r2SCAN run on (110) surface of molybdenum, initially bare, with 7.2 hydrogen atoms added per square nanometer, recoil ejection of Mo from the surface, kick along the outward normal to the Mo atom, which has 10 Mo-Mo and 2 Mo-H bonds to the surface and lies 1.11 Å below the highest atom, 0.84 nm² cell at 0 K (remark: this method missed its lab check on differences between elements' cohesive energies) finished: unrelaxed removal energy of neutral Mo (all atoms fixed) = 7.60 eV
HSE06 on r2SCAN geometries run on originally bare monoclinic HfO2(-111) on which O has been replaced by 2 F at 10.7 per nm², recoil ejection of HfF2 from the surface, kick along the outward normal to the group HfF2 as a whole, which has 4 Hf-F bonds to the surface and whose Hf lies 1.63 Å below the highest atom, 1.31 nm² cell at 0 K (remark: not checked against measurements) finished: neutral HfF2 removal energy at frozen geometry = 16.30 eV
RPBE on r2SCAN geometries run on (111) surface of copper, initially bare, with 13.7 sulfur atoms added per square nanometer, recoil ejection of S from the surface, kick along the outward normal to the S atom, which has 4 S-Cu bonds to the surface and is outermost, 0.66 nm² cell at 0 K (remark: the same calculation in r2SCAN missed its lab check on differences between elements' cohesive energies) finished: unrelaxed removal energy of neutral S (all atoms fixed) = 5.82 eV
r2SCAN+rVV10 on r2SCAN geometries run on clean Si(100)-p(2×2) buckled-dimer surface after addition of 6.8 HCl per nm², recoil ejection of Cl from the surface, kick along the outward normal to the Cl atom, which has 1 Cl-Si bond to the surface and is outermost, 1.18 nm² cell at 0 K (remark: the same calculation in r2SCAN missed its lab check on differences between elements' cohesive energies) finished: unrelaxed removal energy of neutral Cl (all atoms fixed) = 4.53 eV
RPBE on r2SCAN geometries run on initially bare TiN(100), then modified (added F: 2.8 per nm²), recoil ejection of TiF from the surface, kick along the outward normal to the group TiF as a whole, which has 5 Ti-N bonds to the surface and whose Ti lies 1.82 Å below the highest atom, 0.71 nm² cell at 0 K (remark: not checked against measurements) finished: neutral TiF removal energy at frozen geometry = 7.47 eV
PBEsol on r2SCAN geometries run on (111) surface of aluminum, initially bare, with 3.6 oxygen atoms added per square nanometer, recoil ejection of Al from the surface, kick along the outward normal to the Al atom, which has 6 Al-Al and 2 Al-O bonds to the surface and lies 0.61 Å below the highest atom, 0.83 nm² cell at 0 K (remark: the same calculation in r2SCAN missed its lab check on differences between elements' cohesive energies) finished: unrelaxed removal energy of neutral Al (all atoms fixed) = 6.26 eV